{"formula": "Au6SrBa2(10-10) surface", "sg": "P6/mmm", "case": "thickness t = 21.4 Å", "xc": "WC", "remark": "doubtful: it includes the strain energy of another functional's geometry", "surface energy σ [J/m²]": 0.75}
{"formula": "RuNbP(010) surface", "sg": "Pnma", "case": "thickness t = 3.7 Å", "xc": "TM", "remark": "doubtful: it includes the strain energy of another functional's geometry", "surface energy σ [J/m²]": 2.82}
{"formula": "Mn5MoV4(101) surface", "sg": "P4/mmm", "case": "thickness t = 11.2 Å", "xc": "PET-OMat-S (machine-learned potential)", "surface energy σ [J/m²]": 3.14}
{"formula": "Ni2Ir(001) surface", "sg": "I4/mmm", "case": "thickness t = 5.1 Å", "xc": "DFT-PBEsol", "surface energy σ [J/m²]": 2.52}